We ran rev-vdW-DF2 on the reaction IrCl3* + H* → IrCl2* + HCl* on Si-terminated IrSi(011) (axes b < a < c) precovered with 12.7 H per nm² (1.57 nm² cell) (remark: this method missed its lab check on clean surfaces' barriers; it may split as it lands; the layer rearranges into a higher form than its reference, and a lower one may exist; a lower path may have been missed) and found that its barrier height from the separately adsorbed reactants is 1.08 eV.

We ran RPBE//rev-vdW-DF2 on the reaction HfCp2Cl2* + SiH3* → HfCp2Cl* + SiH3Cl* on Si-terminated HfSi(210) (axes b < c < a) (remark: only an estimate, as no saddle converged) and found that its barrier height from the separately adsorbed reactants is 1.55 eV.